Q: What does HSE06-D3(BJ)//r²SCAN+rVV10 with a ωB97M-V cluster correction give for the etch step (*O)3Si(OH) + HCl(g) → (*O)3SiCl + H2O(g) (HCl replacing OH) on a-SiO2 slab carrying 1.4 free OH per nm² of surface (initial d(Si-O) = 1.62, 1.64, 1.64, 1.66 Å at the reacting Si, 1.62 Å bond broken, cell area 1.45 nm²) (remark: not checked against measurements; one patch of a glass that a learned potential made; one site of one small amorphous model; the surface is metastable, as it has a lower form)?
A: The pre-reaction adsorption energy (negative = favorable) is -0.42 eV.

Task: estimate the DFT-r2SCAN result for a Ga atom (neighbours O at 1.85, 1.87, 1.88 and 1.88 Å; nearest metal Ga at 2.81 Å; 3.2 Å from the defect) at an O vacancy holding one H (charge 0; as H on metal; the missing O was bonded to 3 Ga; nearest metals Ga at 1.9 Å, Ga at 2.2 Å, Ga at 2.3 Å, Ga at 3.0 Å and Ga at 3.5 Å) in am-Ga2O3 (remark: a learned potential made the glass; this form is never the stable one in HSE06).
Answer: spin-up minus spin-down s-electron count in the atomic PAW sphere 0.001 electrons, p spin population ρp inside the atom's PAW sphere 0.004 electrons and d contribution to the atomic spin moment inside the PAW sphere 0.001 electrons

Q: What does ωB97M-V/SMD//B3LYP-D4 give for the first intermediate in the aqueous cleavage of the Si-Si bond of SiF-Si at a corner of a ten-atom cage cut from silicon and capped with H, as on a (111) face (a cluster model of silicon) by F⁻ with NH4⁺ (3 further explicit waters, etchant at 1 mol/L, its parts already together, associative path; at this point: adduct)?
A: The WBI(Si–Si_leaving) is 0.93, the central Si atomic charge (IAO) is 0.82 e and the IAO charge on the leaving Si is 0.16 e.

Q: What does DFT-r2SCAN give for an O atom (neighbours Ga at 1.88 Å (which has 5 O), Zn at 1.88 Å (4 O), Zn at 1.92 Å (4 O); 3.15 Å from the defect) at interstitial H (charge -1; as H on metal; nearest metals Zn at 1.6 Å, Zn at 1.9 Å, Zn at 2.7 Å, Ga at 2.9 Å and Zn at 3.3 Å) in amorphous In-Ga-Zn-O (In:Ga:Zn = 1:3:6) (remark: not checked against measurements; a learned potential made the glass; usually not the lowest form at this charge; includes a lasting rearrangement of the glass; without the cell's charged background, about 0.2 eV higher per unit of positive charge; with the core hole its sign may differ)?
A: The O 1s binding energy shift in the initial-state approximation, relative to the O mean in the pristine film is -0.44 eV and the initial-state O 1s core-level shift (CLS) from the same atom's binding energy in the pristine structure is -0.73 eV.

Q: What does DFT-r2SCAN give for the 10 non-hydroxyl O atoms (those within 4 Å of the defect) at interstitial H (charge -1; as a hydroxyl; nearest metals Ga at 2.6 Å, In at 2.7 Å, In at 2.8 Å, In at 3.0 Å and In at 3.4 Å) in amorphous In-Ga-Zn oxide (In:Ga:Zn = 3:2:1) (remark: not checked against measurements; a learned potential made the glass; it may ionize in a larger cell; metals trap two of the electrons, and in HSE06 such forms are almost never as stable as charge +1; without the cell's charged background, about 0.2 eV higher per unit of positive charge)?
A: The mean O 1s ΔBE (initial state, same atoms, defective minus defect-free) is -0.12 eV.

Q: What does PBE0-D4//rev-vdW-DF2 give for solid C18H54AsN3Si6 (SMILES C[Si](C)(C)N([As](N([Si](C)(C)C)[Si](C)(C)C)N([Si](C)(C)C)[Si](C)(C)C)[Si](C)(C)C) (crystalline molecular solid, P21/c, 4 formula units per primitive unit cell, crystallographic disorder removed in the model) (remark: the same calculation in rev-vdW-DF2 missed its lab check on differences between like compounds)?
A: The energy of sublimation in the static-lattice approximation is 114.8 kJ/mol, the Δ_subH at 298 K (approximated by static Δ_subE − 2RT) is 109.8 kJ/mol and the change in D4 dispersion energy on sublimation (static, gas minus crystal) is 139.5 kJ/mol.

Q: What does B3LYP-D4/C-PCM give for the first intermediate in the aqueous cleavage of the Si-N bond of Si(OH)3-NHSi(OH)3 (a cluster model of silicon nitride) by HO2⁻ (keeping its O-O bond) (3 further explicit waters, etchant at 1 mol/L, associative path; at this point: adduct)?
A: The d(Si–N) for the bond to the leaving group is 1.741 angstrom.

Task: estimate the DFT-r2SCAN result for a Zn atom (bonded to 6 O; 3.74 Å from the defect) at an O vacancy with one H 2.3 Å away (charge -1; as H on metal; the missing O was bonded to 1 In and 3 Zn; the metals nearest to the vacant site are In at 1.9 Å, Zn at 2.0 Å, Zn at 2.2 Å, Zn at 2.2 Å and In at 3.0 Å) in amorphous InZnO_x (In/Zn = 1/1) (remark: such values missed their lab check; a learned potential made the glass; it may ionize in a larger cell; metals trap two of the electrons, and in HSE06 such forms are almost never as stable as charge +1).
Answer: nuclear quadrupole coupling constant C_Q of ⁶⁷Zn 10.8 MHz and asymmetry parameter of the nuclear quadrupole interaction 0.49

Task: estimate the DFT-HSE06 result for Ca on Al's site next to Hf on Al's site in α-Al2O3 [R-3c] (charge +2, spin 1, about C1 symmetry, nucleus: Ca with 6 O at 2.06 to 2.38 Å, part of the defect, 4.13 Å from the atom with the most spin) (remark: the isotropic part lacks core polarization).
Answer: smallest principal ⁴³Ca hyperfine interaction constant by absolute value -9.63 MHz, Ca-43 hyperfine principal value with the intermediate modulus -12.4 MHz and largest-magnitude principal value of the ⁴³Ca hyperfine tensor -16.2 MHz

Task: estimate the r²SCAN on r²SCAN+rVV10 geometries result for a polar o-phase (Pca21) Hf0.5Zr0.5O2 (111) film with 6 layers of metal ions and vacuum on both sides (polar axis c, Hf and Zr in alternate planes, 1×2 cell, with 2 × (OH⁻ added on the positive face and H⁺ added on the negative face), doped with 1 Si for Hf per 91 Å² cell, dopants in the middle layers) (remark: not checked against measurements; sensitive to the arrangement of H; its sign can depend on which middle layer the dopants took).
Answer: doping-induced change in the vacuum level difference (positive polar surface minus negative polar surface) 0.00 eV

Task: estimate the HSE06-D3(BJ)//r²SCAN+rVV10 result for the etch step (*Ge)3GeF + H2O(g) → (*Ge)2GeF(OH) + *GeH (H2O breaking the Ge-Ge back bond) on F-terminated Ge(111) with one F per top-layer Ge atom (1.25 nm² surface cell) (remark: not checked against measurements).
Answer: pre-reaction adsorption energy, negative for a bound state -0.45 eV and reaction energy ΔEr from the isolated reactants to the product 0.67 eV

Q: What does DFT-HSE06 give for the La-vacancy pair (La_Zr–V_O) in ordered Hf0.5Zr0.5O2 [Pc] (alloy with ordered site occupancies, energetically preferred defect structure taken separately for each charge) (remark: the supercell may bias an open shell's anisotropy; not checked against measurements)?
A: The hydrostatic strain-induced shift in formation energy for charge state q = 0 at ΔV/V = -1.5% is 169 meV, the hydrostatic strain-induced shift in formation energy for charge state q = 0 at ΔV/V = +1.5% is -171 meV, the ΔE_form (-2% biaxial strain, (001) plane, q = 0) is 258 meV, the ΔE_form (+2% biaxial strain, (001) plane, q = 0) is -281 meV, the change in defect formation energy at -1% strain under uniaxial stress along [100], charge state 0 is 43 meV and the change in defect formation energy at +1% strain under uniaxial stress along [100], charge state 0 is -44 meV.

Q: What does G0W0@ωB97X-D3(BJ)//ωB97X-D3(BJ) give for gaseous IrO2I2 (name: diiododioxoiridium) (remark: not checked against measurements)?
A: The binding energy of occupied level 13, counted from the highest, with levels of like energy grouped is 14.0 eV, the binding energy of occupied level 14, counted from the highest, with levels of like energy grouped is 14.5 eV, the binding energy of occupied level 15, counted from the highest, with levels of like energy grouped is 14.6 eV, the binding energy of occupied level 16, counted from the highest, with levels of like energy grouped is 14.6 eV, the binding energy of occupied level 17, counted from the highest, with levels of like energy grouped is 15.7 eV and the binding energy of occupied level 18, counted from the highest, with levels of like energy grouped is 16.0 eV.

Task: estimate the rev-vdW-DF2 result for the reaction RuH2(PF3)4* → RuH(PF3)4* + H* on Al-terminated RuAl(100) precovered with 4.3 C2H5 per nm² (surface cell area 1.61 nm²) (remark: this method missed its lab check on clean surfaces' barriers; an adsorbed state may be short-lived; only a state on top of the layer, and a chemisorbed one may have been missed; the program warned about an electronic state).
Answer: forward activation barrier from the adsorbed reactant 1.29 eV

Task: estimate the HSE06 + one-dimensional multiphonon theory result for the W-O pair (W_In–O_i) in monoclinic indium gallium zinc oxide [P2/m] (cation-ordered structure, In site coordinated by 6 O, average distance 2.19 Å, total magnetic moment 0 μB for q = +3 and 1 μB for q = +2, metastable configuration for q = +2) (remark: one charge is never the lowest (negative U); such values missed their lab check badly, and real capture can be far faster).
Answer: direct nonradiative multiphonon electron capture cross section at room temperature, initial charge state +3 1e-13 cm², direct nonradiative multiphonon electron capture cross section at T = 150 K, initial charge state +3 2.4e-13 cm², direct nonradiative multiphonon electron capture cross section at T = 450 K, initial charge state +3 6.1e-14 cm², Cn (300 K, direct multiphonon capture, defect charge q = +3 before capture) 2.4e-06 cm³/s and Eσ for electron capture near 300 K, initial charge state q = +3 -0.03 eV

Task: estimate the HISS result for C on Si's site next to Ge on Si's site in β-Si3N4 [P63/m] (net spin 0 μB at charge -2 and 1 μB at charge -3, in a metastable form at charge -2) (remark: one charge is never the lowest (negative U); such values missed their lab check).
Answer: vertical photoionisation energy for electron release from charge state -3 2.69 eV and classical (Franck-Condon) emission energy for radiative hole capture at charge -3 3.94 eV

Task: estimate the HSE06-D3//r²SCAN+rVV10 result for HNMe2 adsorbed on diamond(111), with one H on each top C atom (adsorbed as the whole molecule, 1.14 per square nanometre) (remark: not checked against measurements).
Answer: ΔE_ads (negative means binding) -0.29 eV

Q: What does DFT-r2SCAN give for tetragonal barium titanium oxide [P4mm] (tetragonal perovskite, (010)[101] shear, other stresses relaxed) (remark: in r2SCAN the structure is unstable, or nearly so, even before it's strained; the structure may change to another form before the highest stress)?
A: The deformation energy (1.92% strain in shear) is -1.2 meV/atom, the deformation energy (2.4% strain in shear) is -0.4 meV/atom, the deformation energy (3.5% strain in shear) is 1.8 meV/atom, the deformation energy (7% strain in shear) is 15.4 meV/atom, the deformation energy (10.5% strain in shear) is 36.9 meV/atom and the deformation energy (14% strain in shear) is 63.6 meV/atom.

Task: estimate the r²SCAN with half a core hole result for an O atom (neighbours Ga at 1.90 Å (which has 4 O), In at 2.15 Å (5 O), In at 2.32 Å (6 O), In at 2.32 Å (6 O); 2.04 Å from the defect) at an O vacancy (charge +2; the missing O was bonded to 2 In and 1 Ga; nearest metals Ga at 1.8 Å, In at 2.0 Å, In at 2.5 Å, In at 3.4 Å and Zn at 3.5 Å) in amorphous In-Ga-Zn oxide (In:Ga:Zn = 3:1:1) (1 eV broadening, energy scale calibrated to ZnO's measured peak) (remark: not checked against measurements; a learned potential made the glass; includes a lasting rearrangement of the glass).
Answer: maximum cross-section σ_max of the 1st of 3 O K-edge absorption peaks 1.33 Mb, σ_peak (O K-edge, 2nd of 3 peaks) 0.83 Mb and O K-edge NEXAFS cross section at the 3rd of 3 maxima 0.91 Mb

Task: estimate the RPBE//r²SCAN+rVV10 result for hydroxylated rutile SnO2(110), with 4.7 terminal OH and 4.7 bridging OH per nm², after replacing 2.3 OH per nm² by Br (1.29 nm² cell) (remark: sensitive to the slab's thickness).
Answer: change in vacuum level on surface modification, aligned to the potential in the slab interior 0.47 eV

Q: What does HSE06+rVV10 on r²SCAN+rVV10 geometries give for Sc single atom + 2 V_Se2 (adjacent columns) in free-standing 1H-WSe2 monolayer (remark: not checked against measurements; leaving the opening costs more)?
A: The cross-layer diffusion barrier starting at the landing site is 0.99 eV and the activation energy for penetration of the sheet from its lowest-energy site is 0.99 eV.

Task: estimate the HSE06 on r²SCAN geometries result for an O atom (bonded to 1 In, 1 Ga and 2 Zn; 3.21 Å from the defect) at interstitial H (charge -1; as a hydroxyl; nearest metals Zn at 2.5 Å, Zn at 2.5 Å, In at 2.7 Å, Zn at 2.7 Å and Zn at 2.8 Å) in amorphous In-Ga-Zn-O (In:Ga:Zn = 1:1:4) (remark: such values missed their lab check; a learned potential made the glass; metals trap two of the electrons, and in HSE06 such forms are almost never as stable as charge +1; includes a lasting rearrangement of the glass; the sign means little, as η is near 1).
Answer: ¹⁷O quadrupole coupling constant (C_Q) 2.35 MHz

Q: What does RPBE give for an O vacancy near the interface of SiO2 on the polar faces of 4H-SiC (2.6 Å into the amorphous SiO2 from interface 2, the C face, (000-1), of 4H-SiC against SiO2, total charge 0, reaction: Si-Si + H2O → Si-OH + H-Si) (remark: one path at one site in one model; the top is that of the reactants' approach, before the bond breaks; the reactants have a lower arrangement; the bond breaks after this top; not checked against measurements)?
A: The forward barrier height is 0.95 eV.

Task: estimate the transition-state theory with Eckart tunneling on r²SCAN-D4//ωB97X-D3(BJ) result for the gas-phase silylation Ni(CH2CHCH2)Cp + Si2Cl6 → Ni(SiCl3)Cp + SiCl3CH2CHCH2 (remark: not checked against measurements; needs a change of spin, so may be far slower; another path, which needs no crossing of spins, may set the rate; a far lower saddle may exist).
Answer: base-10 logarithm of the bimolecular rate constant in cm³ molecule⁻¹ s⁻¹ for the triplet path at 100 °C in the high-pressure limit -34.0, base-10 logarithm of the bimolecular rate constant in cm³ molecule⁻¹ s⁻¹ for the triplet path at 200 °C in the high-pressure limit -30.0, base-10 logarithm of the bimolecular rate constant in cm³ molecule⁻¹ s⁻¹ for the triplet path at 300 °C in the high-pressure limit -27.3 and base-10 logarithm of the bimolecular rate constant in cm³ molecule⁻¹ s⁻¹ for the triplet path at 400 °C in the high-pressure limit -25.4

Q: What does DFT-HSE06 give for Ti-site Pd in tetragonal strontium titanium oxide (spin magnetic moments of 0 and 1 μB in charge states 0 and -1, respectively) (remark: the carrier changes its orbital on the way; depends on the cell's size; may include a distortion of the host itself; such barriers missed their lab check, and real ones can be far lower)?
A: The Marcus barrier for electron capture in charge state 0 is 0.00 eV, the classical thermal barrier for hole capture from the 1D configuration-coordinate model, starting charge state -1 is 0.26 eV and the hole capture barrier from Marcus theory (initial charge state -1) is 0.21 eV.

Q: What does r²SCAN+rVV10 give for a C atom (in C2H8NSi; bonded to 3 H and N; one of 2 alike) of reacted SiH3(NMe2) (split into C2H8FNSi (with F from the slab, with no bond to the surface) and H (on Si)) on silicon (100) surface in the 2×1 reconstruction with one fluorine atom bonded to each dimer atom (areal coverage of 0.85 per square nanometer) (remark: other products may be lower)?
A: The d_min(C–H) is 1.09 angstrom, the max. C-H bond distance is 1.10 angstrom, the interatomic distance between bonded C and N atoms is 1.45 angstrom and the vertical position with respect to the top non-H surface atom prior to adsorption is 2.4 angstrom.

Q: What does rev-vdW-DF2 give for Al(C2H5)3* → Al(C2H5)2* + C2H5* on the (111) face of Al3Sc, Al/Sc-terminated, with 5.2 I nm⁻² preadsorbed (surface cell area 1.16 nm²) (remark: this method missed its lab check on clean surfaces' barriers; the saddle has no imaginary mode on a rigid slab; any barrier to entering the layer is left out)?
A: The apparent activation barrier, referenced to the gas-phase reactant is -0.28 eV.

Q: What does HSE06 (partly with r²SCAN force constants) + T-matrix and Boltzmann transport give for a vacancy on O's site in monoclinic ZrO2 [P21/c] (threefold O site, neutral, 1e20 defects/cm³, averaged over directions) (remark: the same calculation in r2SCAN missed its lab check; the change in the bonds probably reaches beyond the atoms calculated; the host's anharmonic force constants fit less well than usual; a lower structure may have been missed; this charge state may not be the stable one)?
A: The phonon thermal conductivity at 200 K is 14.5 W/mK, the phonon thermal conductivity at 400 K is 7.34 W/mK and the phonon thermal conductivity at 600 K is 5.16 W/mK.

Q: What does DFT-HSE06 give for vacant O site near the boundary between non-crystalline HfO2 and non-crystalline Al2O3 (d = 1.9 Å from interface 1 into a-HfO2, local coordination 3 × Hf) (remark: one site in one model; a metastable level; this method missed its lab check)?
A: The ε(0/-1) − E_VBM, a-Al2O3 is 4.61 eV, the E_CBM(a-Al2O3) − ε(0/-1) is 0.82 eV, the ε(-1/-2) − E_VBM, a-HfO2 is 4.45 eV, the E_CBM(a-HfO2) − ε(-1/-2) is 1.10 eV, the ε(-1/-2) − E_VBM, a-Al2O3 is 4.61 eV and the E_CBM(a-Al2O3) − ε(-1/-2) is 0.83 eV.

Q: What does DD-r²SCAN give for Mn on Al's site in rhombohedral LaAlO3 [R-3c] (in its lowest form at each charge) (remark: not checked against measurements)?
A: The ε(1+/0) − Ev is 2.99 eV.

Task: estimate the DFT-r2SCAN result for O_i defect in amorphous In-Ga-Zn oxide, cation ratio In:Ga:Zn = 1:2:1 (charge -2, as an oxide ion, with O bonded to Ga at 1.89 Å, Ga at 1.89 Å, Ga at 1.96 Å, Zn at 2.22 Å) (remark: a learned potential made the glass).
Answer: highest local vibrational mode frequency of the defect (harmonic, frozen host) 647 cm^-1 and net atomic charge of that O from Bader analysis -1.34 e

Q: What does r²SCAN+rVV10 give for a surface Co atom (bonded to 9 Co, and to C of the adsorbate; 0.1 Å above the adsorbate-free surface's top heavy atom; one of 3 alike) beside reacted ZnMe2 (split into CH3Zn (on Co) and CH3 (on Co)) on pristine cobalt (0001) substrate (areal coverage of 1.19 per square nanometer) (remark: other products may be lower)?
A: The smallest bonded Co–Co distance is 2.43 angstrom, the longest Co–Co bond length is 2.49 angstrom and the bond length between surface Co and adsorbate C is 2.15 angstrom.